PdAu₂In₂ [R-3m] by r2SCAN → worst-axis ρ0λ 13.0 ×10⁻¹⁶ Ω m²
HfNb₂AlC₂ [P6₃/mmc] by r2SCAN → worst-axis ρ0λ 62.0 ×10⁻¹⁶ Ω m²